Calculated properties

With PBE, we obtain for Zr2WGe6 (C222, #21) (+4.5% shear strain between [100] and [010]) a mean density of states in a window of roughly ±0.2 eV centred on E_F of 0.280 states/eV per atom, an energy relative to the unstrained structure of 9.928 meV atom⁻¹ and a shear stress of 4.136 GPa. Calculations on ordered Ge0.625Sn0.375 (Amm2, #38) (at 5 GPa) with PBE (remark: doubtful) yield a mean density of states in a window of roughly ±0.2 eV centred on E_F of 0.065 states/eV per atom. Calculations on AuCuSn2 (P-3m1, #164) with LDA yield a mean density of states in a window of roughly ±0.2 eV centred on E_F of 0.323 states/eV per atom. With r2SCAN, we obtain for Pb3Si (R3m) a mean density of states in a window of roughly ±0.2 eV centred on E_F of 0.232 states/eV per atom and a mean Fermi speed of 6.635 10⁵ m/s. Calculations on InGeSbTe4 (I-4m2) (on the lattice of GaGeSbTe4) with LDA yield a mean density of states in a window of roughly ±0.2 eV centred on E_F of 0.396 states/eV per atom. Calculations on Pt with PBE yield a mean density of states in a window of roughly ±0.2 eV centred on E_F of 1.878 states/eV per atom, a mean Fermi speed of 4.066 10⁵ m/s, a G_H of 56.87 GPa, a Hill-averaged Young's modulus of 158.7 GPa, an elastic constant C11 of 312.9 GPa and an elastic constant C12 of 222.9 GPa. Experiment gives it a shear modulus of 61 GPa (fcc, commercial purity), a Young's modulus of 173 GPa (fcc, 293 K), a C11 of 346.7 GPa (single crystal, 300 K) and a C12 of 251 GPa (fcc). With WC, we obtain for Cu3PTe4 (I-42m, #121) (+2% biaxial strain in the (100) plane, other dimensions held) a mean density of states in a window of roughly ±0.2 eV centred on E_F of 0.307 states/eV per atom. Calculations on CoPd2Si6 (I4/mmm, #139) with SCAN yield a mean density of states in a window of roughly ±0.2 eV centred on E_F of 0.217 states/eV per atom. Calculations on TiTa (R-3m) with PBEsol yield a mean density of states in a window of roughly ±0.2 eV centred on E_F of 1.508 states/eV per atom, a mean Fermi speed of 4.151 10⁵ m/s and an E − E(P-6m2) of -5.16 meV atom⁻¹. Calculations on BiGaH6 (Fm-3m, #225) with PBEsol yield a mean density of states in a window of roughly ±0.2 eV centred on E_F of 0.110 states/eV per atom. With PBEsol, we obtain for TaN (P63/mmc, #194) a mean density of states in a window of roughly ±0.2 eV centred on E_F of 0.253 states/eV per atom and a mean Fermi speed of 4.862 10⁵ m/s. With WC, we obtain for Cu7Zn (P2/m) a mean density of states in a window of roughly ±0.2 eV centred on E_F of 0.320 states/eV per atom.